First-principles data

Compound	Symmetry	System	Functional	Remark	Result
single gas-phase pair of neutral V and Pd atoms	-	lowest electronic state found, classical scattering by the repulsive part of the potential, V striking Pd at rest, by laboratory energy	scalar-relativistic r2SCAN	not checked against measurements	nuclear stopping cross section (at 148 eV) 245 eV Å²; nuclear stopping cross section (at 444 eV) 470 eV Å²; nuclear stopping cross section (at 1479 eV) 885 eV Å²; nuclear stopping cross section (at 4436 eV) 1380 eV Å²
zinc-blende GaSb	-	Te(Sb), charge +1, no free-carrier scattering, 1e20 defects/cm³	r2SCAN + T-matrix and Boltzmann transport	this method missed its lab check on dopants that give free carriers	lattice thermal conductivity at 300 K (with only the defect's mass change) 36.2 W/(m K)
polar orthorhombic (Pca2_1) Hf0.5Zr0.5O2, Al on 6.25% of cation sites, compensating O vacancies on 1.56% of O sites, uncompensated O vacancies on 3.12% of O sites	-	stress-free, one quasi-random Hf15Zr15Al2O61 cell, uniform polarization reversal through the tetragonal structure	PBEsol	the same calculation in r2SCAN+rVV10 missed its lab check; real films switch at far lower fields	intrinsic coercive field from the path's steepest slope (forward) 11.3 MV/cm; intrinsic coercive field from the path's steepest slope (backward) 4.2 MV/cm
SiC	P63mc	C on Si's site at the double Shockley stacking fault (6,2) on (0001), 4H polytype, Zhdanov numbers counted towards the Si face, charge 0, relative to its cubic site in the bulk	PBEsol on rescaled r2SCAN geometries (VASP)	not checked against measurements	site energy (0.9 Å from the fault's middle towards the anion face, in cubic stacking) 0.013 eV; site energy (1.6 Å from the fault's middle towards the cation face, in cubic stacking) 0.014 eV
low-density amorphous InGaZnO4 (5.24 g/cm³)	-	In atom (bonded to 5 O and 1 H; to 6 O without the defect; 2.29 Å from the defect) at an O vacancy holding two H (charge +2; as one H on metal and a hydroxyl; the missing O was bonded to 2 In and 1 Ga; nearest metals Ga at 1.8 Å, In at 2.3 Å, In at 2.4 Å, Ga at 3.2 Å and In at 3.4 Å)	LAK on r2SCAN geometries	such values missed their lab check, which had only other elements; a learned potential made the glass	quadrupole coupling C_Q of ¹¹⁵In -148 MHz
RuCl2(CO)3(ads) → RuCl2(CO)2(ads) + CO(ads) on Ru(0001)	-	-	harmonic transition-state theory on optB88-vdW//rev-vdW-DF2	the same calculation in rev-vdW-DF2 missed its lab check on barriers; it probably has a faster way to split; further bonds break past the saddle	log10 of the forward rate constant in s⁻¹ (200 °C) 10.5; log10 of the forward rate constant in s⁻¹ (300 °C) 10.9; log10 of the forward rate constant in s⁻¹ (400 °C) 11.1; log10 of the backward rate constant in s⁻¹ (300 °C, per site at unit coverages) 5.7; log10 of the reaction probability per collision from the gas (300 °C) 0.0
one Bi atom on free-standing graphene with a six-atom hole (one ring) whose 6 rim atoms are replaced by N	-	-	r2SCAN+rVV10	this method missed its lab check	binding energy (at its deepest site, against the free atom, positive if bound) 3.98 eV; energy relative to bulk Bi (at its deepest site) -1.43 eV; energy relative to an adatom on the pristine sheet (at its deepest site) -3.80 eV
CH3N adsorbed on Al-terminated RuAl(100)	-	-	rev-vdW-DF2	this method missed its lab check	formation energy (against CH4(g), NH3(g) and H2(g)) 0.65 eV
electron-impact cracking of SiFBr2 gas to SiFBr⁺ + Br + 2e⁻	-	-	CCSD(T)//ωB97X-D3(BJ)	not checked against measurements	thermochemical threshold energy at 0 K 11.87 eV
amorphous indium-gallium oxide (1:5 In:Ga)	-	In atom (neighbours O at 2.10, 2.14, 2.16, 2.16, 2.17 and 2.34 Å; nearest metal Ga at 2.95 Å; 4.62 Å from the defect) at an O vacancy (charge +1; the missing O was bonded to 3 Ga; nearest metals Ga at 1.5 Å, Ga at 2.4 Å, Ga at 2.7 Å, Ga at 2.8 Å and Ga at 3.1 Å)	r2SCAN	a learned potential made the glass; it may ionize in a larger cell; this form is never the stable one in HSE06	net s spin on the atom (in its PAW sphere) 0.011 electrons; net p spin on the atom (in its PAW sphere) 0.004 electrons; net d spin on the atom (in its PAW sphere) 0.001 electrons
Si–O bond breaking by H3PO4(aq) in the oxide of SiGe modeled as a SiF3-OGe(OH)3 cluster	-	3 further explicit waters, etchant at 1 mol/L, associative path	PBE0-D3(BJ)/SMD//B3LYP-D4	this method missed its lab check; the change with temperature is unreliable	log10 of the Eyring rate per bond in s⁻¹ (80 °C, 1 mol/L of etchant) 5.6; log10 of the Eyring rate per bond in s⁻¹ (160 °C, 1 mol/L of etchant) 4.6
uncovered (111) face of rhodium	-	surface Rh atom (bonded to 9 Rh, and to Al of the adsorbate; level with the adsorbate-free surface's top heavy atom) beside intact adsorbed AlMeCl2, coverage 1.01 per nm²	RPBE ΔSCF on r2SCAN+rVV10 geometries	its lab check passed, but had no case like this	core-level Rh 3d5/2 binding energy (from the Fermi level, calibrated to one measured line) 306.80 eV; core-level Rh 3d5/2 binding-energy shift (relative to the substrate's own line) -0.42 eV
gas-phase reaction SiCl(CH3)3 → C2H6 + SiClCH3	-	-	RPBE//PBE0-D3(BJ)	not checked against measurements	reaction enthalpy at 298 K 209.2 kJ/mol
zinc-blende GeSi	F-43m	interstitial Cu, ordered model, charge +1, no free-carrier scattering	HSE06 (partly with r2SCAN force constants) + T-matrix and Boltzmann transport	the same calculation in r2SCAN missed its lab check on dopants that give free carriers; the real, disordered material conducts heat much less well	lattice thermal conductivity at 300 K (1e17 defects/cm³) 131 W/(m K); lattice thermal conductivity at 300 K (1e18 defects/cm³) 121 W/(m K); lattice thermal conductivity at 300 K (1e19 defects/cm³) 94.5 W/(m K); lattice thermal conductivity at 300 K (1e20 defects/cm³) 51.7 W/(m K); lattice thermal conductivity at 300 K (1e21 defects/cm³) 21.0 W/(m K)
P21/c-phase HfO2 with an uncompensated oxygen-vacancy concentration of 4.69% of oxygen sites	-	stress-free, Hf32O61 cell	r2SCAN+rVV10	-	density 10.202 g/cm³; effective polar phonon frequency 353 cm-1
hydroxylated (0001) surface of α-Al2O3 with a bridging OH density of 15.3 nm⁻²	-	surface O atom (bonded to H and 2 Al, and to S of the adsorbate; donating 2 H bonds to O; level with the adsorbate-free surface's top heavy atom) beside adsorbed atomic S, coverage 0.73 per nm²	r2SCAN ΔSCF on r2SCAN+rVV10 geometries	its lab check passed, but had no case like this	core-level O 1s binding energy (from the vacuum level of the adsorbate-free surface, calibrated to one measured line) 537.40 eV; core-level O 1s binding-energy shift (relative to the substrate's own line) 3.16 eV; initial-state part of the O 1s shift (relative to the substrate's own line) 2.99 eV; final-state (screening) part of the O 1s shift (relative to the substrate's own line) 0.17 eV